At the harmonic transition-state theory on r2SCAN+rVV10//rev-vdW-DF2 level, the reaction Zr(C2H5)Cp2Cl* → Zr(C2H4)Cp2Cl* + H* on Al-terminated D023-ZrAl3(110) (remark: the same calculation in rev-vdW-DF2 missed its lab check on barriers) shows a base-10 logarithm of the forward reaction rate constant in s⁻¹ at 200 °C of 2.6, a base-10 logarithm of the forward reaction rate constant in s⁻¹ at 300 °C of 4.2, a base-10 logarithm of the forward reaction rate constant in s⁻¹ at 400 °C of 5.4 and a log10 of the site-normalized backward rate constant in s⁻¹ at unit coverages, 300 °C of 3.4.

At the HSE06 ΔSCF on r2SCAN geometries level, the C–O complex (C_B–O_N) in h-boron nitride (at the measured lattice, charge 0, atom: B with 1 O at 1.39 Å and 2 N at 1.44 to 1.46 Å, 1.4 Å from the defect) (remark: such values missed their lab check, which had only other elements) shows a B 1s core-level binding energy shift from the defect-free crystal of 0.87 eV.

According to r2SCAN+rVV10//rev-vdW-DF2, the elementary step SiH3Cl* → SiH3* + Cl* on NiSi(111) (Ni/Si termination) precovered with 1.9 ethylcyclopentadienyl (EtCp) per nm² (surface cell area 1.54 nm²) (remark: the same calculation in rev-vdW-DF2 missed its lab check on clean surfaces' barriers) has a reverse reaction barrier with respect to separately adsorbed products of 1.49 eV and a transition-state energy relative to the gas-phase reactant of -0.48 eV.

According to RPBE-D3(0) on r2SCAN+rVV10 geometries, one P atom on a free-standing trigonal prismatic (1H) WS2 monolayer with one top-plane S atom removed (remark: barely checked against measurements) has an Eb (most stable site, vs. free atom, positive when bound) of 4.33 eV and an energy of the deepest site relative to adsorption on the pristine sheet of -3.62 eV.

According to DFT (r2SCAN), an O atom (bonded to 3 Ga; 3.88 Å from the defect) at an O vacancy (charge +2; the missing O was bonded to 3 Ga; nearest metals Ga at 1.8 Å, Ga at 2.1 Å, Ga at 2.4 Å, Ga at 2.8 Å and Ga at 3.3 Å) in Ga2O3 (amorphous) (remark: not checked against measurements; a learned potential made the glass; the structure isn't a minimum in HSE06; includes a lasting rearrangement of the glass; without the cell's charged background, about 0.2 eV higher per unit of positive charge; with the core hole its sign may differ) has an initial-state oxygen 1s core-electron binding energy minus its mean value in the film without defects of 0.04 eV and a ΔEB(O 1s, initial state) with respect to the same site in the defect-free cell of 0.25 eV.

At the DFT (r2SCAN) level, an In atom (bonded to 4 O; 3.39 Å from the defect) at an O vacancy holding two H (charge +2; as one H on metal and a hydroxyl; the missing O was bonded to 4 In; nearest metals In at 2.1 Å, In at 2.1 Å, In at 2.4 Å, In at 2.6 Å and In at 3.5 Å) in In2O3 (amorphous) (remark: not checked against measurements; a learned potential made the glass; without the cell's charged background, about 0.2 eV higher per unit of positive charge; with the core hole its sign may differ) shows an initial-state indium 1s core-electron binding energy minus its mean value in the film without defects of 0.41 eV and a ΔEB(In 1s, initial state) with respect to the same site in the defect-free cell of 0.07 eV.

According to DD-r2SCAN, the vacancy–H complex (V_As–H_i) in zinc blende gallium arsenide (net magnetization 1 μB (q = +1), 0 μB (q = 0)) (remark: one charge is never the lowest (negative U); one vibration describes it poorly; such barriers missed their lab check, and real ones can be far lower) has a ΔEb for electron capture, q = +1 (classical, from potential energy curves along the configuration coordinate) of 0.14 eV.

According to LAK on r2SCAN geometries, an O atom (bonded to 2 In and 2 Ga; to 1 In and 2 Ga without the defect; 3.18 Å from the defect) at an O vacancy (charge 0; the missing O was bonded to 3 In and 1 Ga; nearest metals Ga at 1.6 Å, In at 2.1 Å, In at 2.6 Å, In at 2.6 Å and Ga at 3.6 Å) in non-crystalline In-Ga oxide of metal composition In:Ga = 1:1 (remark: such values missed their lab check; a learned potential made the glass) has a C_Q (e²qQ/h) of ¹⁷O of -4.15 MHz.